Ga₂AlAsTe₃ (P1, no. 1) / DD-RSH-CAM with spin-orbit coupling / theoretical band gap Eg 1.56 eV
MnFe14Co (Cmmm) / r2SCAN meta-GGA / bulk modulus B0 170 GPa
Bi3Se2Br (Cmmm), (131) surface / r2SCAN+rVV10 (remark: perhaps lowered by a distortion) / surface energy per unit area 0.11 J/m2
4H-tin diselenide, (0001)-oriented surface / HSE06, as a correction to r2SCAN+rVV10 / ionization energy I from DFT-HSE06 6.25 eV / HSE06 electron affinity 5.45 eV [experiment: SnSe2 (P-3m1): electron affinity 5.18 eV (n-type)]